CCSD(T)//ωB97X-D3(BJ) predicts that gaseous RuI(CO)3 (name: tricarbonyliodoruthenium) (remark: not checked against measurements) has a vertical ionization energy of 8.45 eV, an adiabatic ionisation energy of 7.79 eV and an adiabatic electron affinity of 3.01 eV.

PBE0-D3(BJ)//ωB97X-D3(BJ) predicts that gaseous TaBr5 (name: tantalum pentabromide) (remark: not checked against measurements) has a vertical ionization energy of 9.73 eV, an adiabatic ionisation energy to the rearranged cation of 9.14 eV, a vertical EA of 2.51 eV, an adiabatic electron affinity of 2.71 eV and a vertical electron detachment energy of the anion of 2.87 eV.